formula, symmetry, method, remark, net magnetic moment μ [μB per atom]
BaS9, P1, r2SCAN, -, 0.0
chalcopyrite MgGeP2, -, r2SCAN+rVV10, -, 0.0
Cu2SCl, P-4m2, r2SCAN, -, 0.0
ZnInAlO4, P2/m, r2SCAN, -, 0.0
Na2Zn2SiS5, P21, r2SCAN, -, 0.0
CaPd, Cmcm, PBEsol, -, 0.0
CoMoN2, P63/mmc, r2SCAN, -, 0.0
Sr7Ga4Al6Ge36, P23, r2SCAN, -, 0.0
Ga2Se5, C2/m, r2SCAN+rVV10, -, 0.0
AgAlSi2As4, I-4, HSE06, -, 0.0
MgZnO2, P-4m2, r2SCAN, -, 0.0
Ba2BiCdO6, Fm-3m, r2SCAN, -, 0.0
Sc6O5, C2/m, PBEsol, -, 0.0
Na2NiF4, Pbam, r2SCAN, the magnetic order is undecided, 0.0
CuS2, Pa-3, r2SCAN, -, 0.0
MgHfAuB3, P-3m1, r2SCAN, -, 0.0